DFT results

According to r²SCAN, In3Ti2Zr3 (P63/mcm) has a modulus of elasticity in shear of 56.6 GPa, an elastic modulus of 144 GPa, a negative ratio of transverse to axial strain of 0.27, a calculated density of 6.94 g/cm3, a bulk modulus of 104 GPa and an elastic anisotropy (universal index) of 0.21.